Computed values

At the PBEsol level, Al3AgLa3Ge2 (space group #189) shows a bulk modulus of 75 GPa. At the MACE-MPA-0 (machine-learned potential) level, FePd4 (space group I4/m) shows a bulk modulus of 167 GPa. According to r²SCAN, TiCr2MnO8 (space group Cm) has a bulk modulus of 200 GPa. According to r²SCAN, In2Al3GaAs4Sb2 (space group P1) has a bulk modulus of 62 GPa.